* ScB₅N₆ (space group R32, no. 155), at p = 1 GPa: PET-MAD-S 1.6+D3(BJ) (machine-learned potential) volume per atom 9.4 Å3/atom